Computed values

TiSnPtTe6 (#8) / r2SCAN+rVV10 (remark: doubtful: the gap is so narrow that the bands may be crossed or inverted) / theoretical energy gap 0.03 eV
Ca4ZnCu5In2 (#38), cell parameters taken from Ca4ZnCu5Al2 / HSE06 / theoretical energy gap 0.00 eV
MnNiSb2 (#164) / SCAN (remark: not the ground state) / theoretical energy gap 0.00 eV
Si3GeSn2 (#156), (0001)-plane biaxial strain: -3%, cell clamped out of plane / AM05 / theoretical energy gap 0.00 eV
2H-InAgO2 / HSE06 / theoretical energy gap 1.67 eV; vs observed: InAgO2 (α, delafossite, R-3m): band gap 1.9 eV
AgO2F (#20) / r²SCAN / theoretical energy gap 0.00 eV
Y4Ti3O12 (#148) / HSE06 / theoretical energy gap 4.46 eV
ordered WTe1.75Se0.25 (#8) / HSE06@PBE / theoretical energy gap 1.19 eV
Sc5Pb3 (#193) / PBEsol / theoretical energy gap 0.00 eV
ZnCdGe2P3As (#1) / PBEsol / theoretical energy gap 0.74 eV
CuScSeTe (#160) / HSE06 / theoretical energy gap 0.70 eV
Al3W3Mo2 (#35) / HSEsol / theoretical energy gap 0.00 eV
TaNb2S3Se3 (#156) / PBEsol+DMFT / theoretical energy gap 0.00 eV
2H-YCuO2 (#194), (0001)-plane biaxial strain: -4.5%, cell clamped out of plane / GW (G0W0@r2SCAN) / theoretical energy gap 3.57 eV; vs observed: unstrained YCuO2 (phase not stated): optical gap 3.5 eV
ZnGeP2 (#39) / HSE06 / theoretical energy gap 0.87 eV; vs observed: ZnGeP2 (chalcopyrite, I-42d): band gap 2.2 eV (0 K, direct)
Mg2MoO5 (Cmcm), at 15 GPa / GLLB-SC / theoretical energy gap 3.17 eV
ZnCdTe2 (P-4m2), -1.5% uniaxial strain along [110] / RS-DDH / theoretical energy gap 1.53 eV
MgZr2Pt9 (#123) / PBEsol / theoretical energy gap 0.00 eV
HfSnPtS6 (#162) / HSE06 / theoretical energy gap 2.27 eV
Ca8Pt (Fm-3m) / HSE06 / theoretical energy gap 0.00 eV
Li2TlAsS4 (#121) / TASK / theoretical energy gap 2.27 eV
bixbyite In2O3 (#206), (111)-plane biaxial strain: +1.5%, cell clamped out of plane / HSE06 / theoretical energy gap 2.38 eV; vs observed: unstrained In2O3 (Ia-3): band gap 2.8 eV (indirect)
TaRe2S3Se3 (#8) / rev-vdW-DF2 / theoretical energy gap 0.00 eV
AlBi2Se4 (#166), cell parameters taken from InBi2Se4 / rVV10 / theoretical energy gap 0.00 eV